Calculations on tetragonal TeO$_{2}$(101) on a trigonal HfSe$_{2}$(0001) substrate, lattice match 2 with r2SCAN+rVV10 yield a work of separation of 0.253 J m⁻², a minimum atom–atom distance between film and substrate of 3.17 Å and an interfacial dipole shift of 0.0479 eV.
Calculations on cubic RbCaF$_{3}$(100) on a tetragonal MgH$_{2}$(100) substrate with r2SCAN+rVV10 yield a work of separation of 0.573 J m⁻², a minimum atom–atom distance between film and substrate of 2.08 Å and an interfacial dipole shift of -2.74 eV.
Calculations on tetragonal Ba$_{3}$In$_{2}$O$_{6}$(001) on an orthorhombic BaTiO$_{3}$(010) substrate, lattice match 2 with r2SCAN+rVV10 yield a work of separation of 0.723 J m⁻², a minimum atom–atom distance between film and substrate of 2.64 Å and an interfacial dipole shift of -0.511 eV.
With r2SCAN+rVV10, we obtain for tetragonal TiAl$_{3}$(112) on an orthorhombic Ge$_{2}$ON$_{2}$(110) substrate (remark: this method failed a lab check: work of separation) a work of separation of 2.40 J m⁻².
Calculations on orthorhombic MoO$_{3}$(100) on a cubic BaZrO$_{3}$(100) substrate with r2SCAN+rVV10 yield a work of separation of 0.565 J m⁻², a minimum atom–atom distance between film and substrate of 2.43 Å and an interfacial dipole shift of 1.46 eV.
With r2SCAN+rVV10, we obtain for tetragonal Ca$_{4}$Sb$_{2}$O(001) on an orthorhombic LiC(101) substrate a work of separation of 0.436 J m⁻², a minimum atom–atom distance between film and substrate of 2.72 Å and an interfacial dipole shift of 0.632 eV.
Calculations on hexagonal Mg(0001) on a cubic YMg(110) substrate with r2SCAN+rVV10 yield a work of separation of 1.64 J m⁻², a minimum atom–atom distance between film and substrate of 2.93 Å and a work function difference (film minus the substrate) of 0.0928 eV.
Calculations on hexagonal MoC(10-10) on a tetragonal SnO(001) substrate, lattice match 2 with r2SCAN+rVV10 (remark: this method failed a lab check: work of separation) yield a work of separation of 1.05 J m⁻².
With r2SCAN+rVV10, we obtain for Pm-3m Sr3SnO(100) on Fm-3m CsF(100), fit 2 (remark: this method failed a lab check: work of separation) a work of separation of 0.427 J m⁻².
Calculations on tetragonal SrGa$_{4}$(101) on a rhombohedral RbHoS$_{2}$(10-14) substrate with r2SCAN+rVV10 (remark: this method failed a lab check: work of separation) yield a work of separation of 0.566 J m⁻².
With r2SCAN+rVV10, we obtain for bcc Li(100) on a tetragonal Nb$_{5}$Si$_{3}$(100) substrate a work of separation of 2.21 J m⁻², a minimum atom–atom distance between film and substrate of 2.64 Å and a work function difference (film minus the substrate) of -1.40 eV.
Calculations on Pmmn Cu3Sn(100) on Fd-3m YRh2(111) with r2SCAN+rVV10 yield a work of separation of 3.01 J m⁻², a minimum atom–atom distance between film and substrate of 2.50 Å and a work function difference (film minus the substrate) of 1.32 eV.